Simulation summary

interstitial-type O defect near the boundary of non-crystalline Al2O3 on non-crystalline InGaZnO4, 2.3 Å into the amorphous InGaZnO4 from interface 1, bonded to 2 O at charge +2, bonded to 2 Ga + 1 Zn at charge -2; HISS (remark: one site in one model; includes a wider rearrangement of the stack; the defect moves or rebonds away from this site; the same calculation in HSE06 missed its lab check); transition level above valence band of amorphous InGaZnO4 (+2/0) 1.35 eV
missing O atom near the interface of amorphous SiO2 with amorphous InGaZnO4, atomistic model 2, 2.9 Å into the amorphous SiO2 from interface 1, at a site bonded to 2 Si; TASK (remark: one site in one model; includes a wider rearrangement of the stack; the carrier is trapped on other atoms nearby; not converged with the cell's size; the same calculation in HSE06 missed its lab check); transition level above valence band of amorphous InGaZnO4 (+2/0) 1.49 eV
interstitial-type O defect near the boundary of non-crystalline HfO2 on non-crystalline InGaZnO4, 1.4 Å into the amorphous InGaZnO4 from interface 1, bonded to 1 O at charge +2, bonded to 1 Ga + 3 Zn at charge -2; HISS (remark: one site in one model; a metastable level in HSE06; the defect moves or rebonds away from this site; the same calculation in HSE06 missed its lab check); transition level above valence band of amorphous InGaZnO4 (+1/0) 1.33 eV